Formula, Symmetry, Case, Method, Result
Sr3In2Ge, Cmcm, (041) surface, r²SCAN+rVV10, specific surface energy 0.64 J/m^2
Zn5In2S8, #119, -, Boltzmann equation in r²SCAN, wave-like tunneling fraction of the lattice thermal conductivity at 300 K from the Boltzmann transport equation with r2SCAN 1.61 %; maximum-to-minimum directional phonon thermal conductivity ratio at 300 K from the r²SCAN functional 1.07; lattice thermal conductivity along the least conductive direction at 300 K (r2SCAN) 9.69 W/m·K; mean relative phonon linewidth at 300 K (r2SCAN) 1.6 %; orientation-averaged phonon thermal conductivity at 300 K from r²SCAN Boltzmann transport calculations 9.93 W/m·K
MgCdSe2, #122, temperature: 300, Boltzmann equation in r²SCAN+rVV10, "average κ_lat (r2SCAN+vdW, 300 K) 5.18 W/m·K; 300 K lattice thermal conductivity (LTC) in the lowest-κ direction from r2SCAN Boltzmann transport calculations 5.17 W/m·K; ratio of maximum to minimum directional lattice thermal conductivity at 300 K from the Boltzmann transport equation with the r2SCAN functional 1.00; average relative linewidth ⟨Γ/ω⟩ at 300 K from the r2SCAN phonon Boltzmann equation 1.20 %; wave-like tunneling fraction of the lattice thermal conductivity at 300 K from the Boltzmann transport equation with r2SCAN 2.07 %"
Fe2MoAl, Fm-3m, -, "r²SCAN, with independent particles", film extinction coefficient at 365 nm 3.69; refractive index n of the film at 365 nm 2.75